Relaxed structures from a DFT study of these cases:
- Ir in place of one Ru atom in the top plane of the Ru(10-10) surface
- Ir in place of one Ru atom 0.7 Å below the Ru(10-10) surface
- Ir in place of one Ru atom 3.0 Å below the Ru(10-10) surface
- Ir in place of one Ru atom 4.6 Å below the Ru(10-10) surface

They can include metastable forms, forms that only their symmetry keeps from distorting, and reference structures, such as a clean host or a free molecule. Many lattices were held, and may come from another functional. Learned potentials proposed many of the starting structures, and made any amorphous part.

A slab (1 Ir and 59 Ru atoms), relaxed in rev-vdW-DF2 with the first 18 atoms held:
60
Lattice="8.127 0 0 0 8.5463 0 0 0 23.7" pbc="T T F"
Ru 1.355 1.068 5.5
Ru 4.064 1.068 5.5
Ru 6.772 1.068 5.5
Ru 1.355 5.341 5.5
Ru 4.064 5.341 5.5
Ru 6.772 5.341 5.5
Ru 0 3.205 6.282
Ru 2.709 3.205 6.282
Ru 5.418 3.205 6.282
Ru 0 7.478 6.282
Ru 2.709 7.478 6.282
Ru 5.418 7.478 6.282
Ru 0 1.068 7.846
Ru 2.709 1.068 7.846
Ru 5.418 1.068 7.846
Ru 0 5.341 7.846
Ru 2.709 5.341 7.846
Ru 5.418 5.341 7.846
Ru 1.354 3.205 8.594
Ru 4.063 3.205 8.594
Ru 6.772 3.205 8.594
Ru 1.354 7.478 8.591
Ru 4.062 7.478 8.595
Ru 6.774 7.478 8.595
Ru 1.354 1.067 10.178
Ru 4.063 1.07 10.18
Ru 6.772 1.07 10.18
Ru 1.354 5.344 10.178
Ru 4.062 5.341 10.18
Ru 6.772 5.341 10.18
Ru 0.001 3.205 10.95
Ru 2.707 3.205 10.95
Ru 5.417 7.478 10.946
Ru 5.417 3.205 10.951
Ru 2.711 7.479 10.958
Ru 8.123 7.479 10.958
Ru 0 1.073 12.541
Ru 2.708 1.072 12.541
Ru 5.417 1.068 12.538
Ru 0 5.339 12.541
Ru 2.708 5.339 12.541
Ru 5.417 5.343 12.538
Ru 1.353 3.206 13.305
Ru 4.063 3.206 13.301
Ru 6.771 3.205 13.3
Ru 1.354 7.479 13.302
Ru 4.051 7.479 13.291
Ru 6.784 7.478 13.291
Ru 1.354 1.067 14.86
Ru 4.055 1.076 14.864
Ru 6.778 1.076 14.864
Ru 1.354 5.344 14.859
Ru 4.056 5.335 14.864
Ru 6.779 5.335 14.864
Ru 2.708 3.206 15.539
Ru 5.416 3.206 15.537
Ru 8.125 3.206 15.539
Ru 2.717 7.478 15.544
Ir 5.417 7.479 15.544
Ru 8.118 7.479 15.544

A slab (1 Ir and 59 Ru atoms), relaxed in rev-vdW-DF2 with the first 18 atoms held:
60
Lattice="8.127 0 0 0 8.5463 0 0 0 23.7" pbc="T T F"
Ru 1.355 1.068 5.5
Ru 4.064 1.068 5.5
Ru 6.772 1.068 5.5
Ru 1.355 5.341 5.5
Ru 4.064 5.341 5.5
Ru 6.772 5.341 5.5
Ru 0 3.205 6.282
Ru 2.709 3.205 6.282
Ru 5.418 3.205 6.282
Ru 0 7.478 6.282
Ru 2.709 7.478 6.282
Ru 5.418 7.478 6.282
Ru 0 1.068 7.846
Ru 2.709 1.068 7.846
Ru 5.418 1.068 7.846
Ru 0 5.341 7.846
Ru 2.709 5.341 7.846
Ru 5.418 5.341 7.846
Ru 1.354 3.205 8.594
Ru 4.064 3.204 8.595
Ru 6.772 3.204 8.595
Ru 1.354 7.478 8.594
Ru 4.064 7.479 8.595
Ru 6.772 7.479 8.595
Ru 1.354 1.069 10.178
Ru 4.059 1.069 10.185
Ru 6.777 1.069 10.184
Ru 1.354 5.342 10.178
Ru 4.063 5.342 10.178
Ru 6.772 5.342 10.178
Ru -0.001 3.207 10.951
Ru 2.709 3.207 10.951
Ru 5.418 3.204 10.951
Ru -0.001 7.476 10.951
Ru 2.709 7.476 10.951
Ru 5.417 7.48 10.952
Ru 2.71 1.069 12.535
Ru 5.418 1.069 12.546
Ru 8.125 1.068 12.536
Ru 0 5.342 12.54
Ru 2.709 5.342 12.54
Ru 5.418 5.342 12.539
Ru 1.354 3.212 13.303
Ru 4.065 3.208 13.303
Ru 6.77 3.208 13.303
Ru 1.354 7.471 13.303
Ru 4.065 7.476 13.303
Ru 6.77 7.476 13.303
Ir 1.355 1.069 14.895
Ru 4.069 1.068 14.859
Ru 6.767 1.068 14.86
Ru 1.354 5.341 14.859
Ru 4.069 5.341 14.863
Ru 6.764 5.341 14.864
Ru 2.716 3.218 15.544
Ru 5.417 3.203 15.542
Ru 8.119 3.219 15.544
Ru 2.716 7.464 15.544
Ru 5.417 7.48 15.542
Ru 8.119 7.465 15.544

A slab (1 Ir and 59 Ru atoms), relaxed in rev-vdW-DF2 with the first 18 atoms held:
60
Lattice="8.127 0 0 0 8.5463 0 0 0 23.7" pbc="T T F"
Ru 1.355 1.068 5.5
Ru 4.064 1.068 5.5
Ru 6.772 1.068 5.5
Ru 1.355 5.341 5.5
Ru 4.064 5.341 5.5
Ru 6.772 5.341 5.5
Ru 0 3.205 6.282
Ru 2.709 3.205 6.282
Ru 5.418 3.205 6.282
Ru 0 7.478 6.282
Ru 2.709 7.478 6.282
Ru 5.418 7.478 6.282
Ru 0 1.068 7.846
Ru 2.709 1.068 7.846
Ru 5.418 1.068 7.846
Ru 0 5.341 7.846
Ru 2.709 5.341 7.846
Ru 5.418 5.341 7.846
Ru 1.356 3.206 8.594
Ru 4.063 3.205 8.595
Ru 6.771 3.206 8.594
Ru 1.356 7.477 8.594
Ru 4.064 7.478 8.595
Ru 6.771 7.477 8.594
Ru 1.356 1.069 10.175
Ru 4.063 1.069 10.179
Ru 6.771 1.069 10.175
Ru 1.355 5.342 10.177
Ru 4.064 5.342 10.18
Ru 6.772 5.342 10.178
Ru 0 3.215 10.946
Ru 0 7.469 10.946
Ru 2.711 3.208 10.952
Ru 5.416 3.207 10.952
Ru 2.711 7.477 10.952
Ru 5.416 7.477 10.952
Ir 0 1.069 12.536
Ru 2.716 1.069 12.545
Ru 5.411 1.069 12.545
Ru 0 5.342 12.542
Ru 2.71 5.342 12.543
Ru 5.417 5.342 12.543
Ru 1.363 3.215 13.312
Ru 4.063 3.21 13.307
Ru 6.764 3.215 13.312
Ru 1.363 7.469 13.312
Ru 4.064 7.475 13.307
Ru 6.764 7.469 13.312
Ru 1.361 1.069 14.869
Ru 4.064 1.069 14.862
Ru 6.766 1.069 14.87
Ru 1.355 5.342 14.863
Ru 4.064 5.342 14.866
Ru 6.772 5.342 14.863
Ru 0 3.207 15.549
Ru 2.707 3.206 15.548
Ru 5.42 3.205 15.547
Ru 0 7.479 15.549
Ru 2.707 7.479 15.547
Ru 5.42 7.479 15.547

A slab (1 Ir and 59 Ru atoms), relaxed in rev-vdW-DF2 with the first 18 atoms held:
60
Lattice="8.127 0 0 0 8.5463 0 0 0 23.7" pbc="T T F"
Ru 1.355 1.068 5.5
Ru 4.064 1.068 5.5
Ru 6.772 1.068 5.5
Ru 1.355 5.341 5.5
Ru 4.064 5.341 5.5
Ru 6.772 5.341 5.5
Ru 0 3.205 6.282
Ru 2.709 3.205 6.282
Ru 5.418 3.205 6.282
Ru 0 7.478 6.282
Ru 2.709 7.478 6.282
Ru 5.418 7.478 6.282
Ru 0 1.068 7.846
Ru 2.709 1.068 7.846
Ru 5.418 1.068 7.846
Ru 0 5.341 7.846
Ru 2.709 5.341 7.846
Ru 5.418 5.341 7.846
Ru 1.355 3.205 8.595
Ru 4.063 3.205 8.595
Ru 6.772 3.205 8.594
Ru 1.358 7.478 8.59
Ru 4.063 7.478 8.596
Ru 6.769 7.478 8.59
Ru 1.36 1.078 10.179
Ru 4.063 1.07 10.182
Ru 6.766 1.078 10.179
Ru 1.36 5.332 10.179
Ru 4.063 5.34 10.182
Ru 6.766 5.332 10.179
Ru 0 3.205 10.956
Ru 2.711 3.205 10.954
Ru 5.416 3.205 10.954
Ir 0 7.479 10.955
Ru 2.716 7.478 10.953
Ru 5.411 7.478 10.953
Ru 0 1.078 12.55
Ru 2.711 1.071 12.545
Ru 5.416 1.071 12.545
Ru 0 5.333 12.55
Ru 2.711 5.339 12.545
Ru 5.416 5.339 12.545
Ru 1.355 3.205 13.313
Ru 4.064 3.205 13.31
Ru 6.773 3.205 13.314
Ru 1.361 7.478 13.317
Ru 4.064 7.478 13.309
Ru 6.766 7.478 13.317
Ru 1.355 1.07 14.864
Ru 4.063 1.07 14.863
Ru 6.772 1.07 14.865
Ru 1.355 5.34 14.864
Ru 4.063 5.34 14.863
Ru 6.772 5.34 14.864
Ru 0 7.478 15.546
Ru 2.706 7.478 15.544
Ru 5.421 7.478 15.544
Ru 0 3.205 15.551
Ru 2.709 3.205 15.55
Ru 5.417 3.206 15.55
